DFT results

MnRhPt (Pmm2); r2SCAN; net magnetic moment μ: 0.5 μB/atom
NiBaC (P-3m1, No. 164); r2SCAN (remark: the magnetic order is undecided); net magnetic moment μ: 0.1 μB/atom
FeZrSb (F-43m, No. 216); r2SCAN; net magnetic moment μ: 0.3 μB/atom
FeYC (P42/mmc, No. 131); PBEsol (remark: the magnetic order is undecided); net magnetic moment μ: 0.4 μB/atom
orthorhombic stannous tungstate; r²SCANh; net magnetic moment μ: 0.0 μB/atom
Tc3Sr2BaO9 (P63/mmc, No. 194); HSE06; net magnetic moment μ: 0.0 μB/atom
AgTiNbO5 (Cm); r²SCAN+rVV10; net magnetic moment μ: 0.0 μB/atom
Co2Cu3CaGe2O12 (Pn-3, No. 201); r2SCAN; net magnetic moment μ: 0.1 μB/atom
Mn3SiBi2 (P-6m2, No. 187); r²SCAN+rVV10; net magnetic moment μ: 0.0 μB/atom
TiLaAs2 (P21/m, No. 11); r²SCAN+rVV10 (remark: the magnetic order is undecided); net magnetic moment μ: 0.2 μB/atom
Ga2Fe3Zr3Si (P-62m, No. 189); r2SCAN; net magnetic moment μ: 0.0 μB/atom
Re4V6CaO24 (R-3, No. 148); HSE06; net magnetic moment μ: 0.0 μB/atom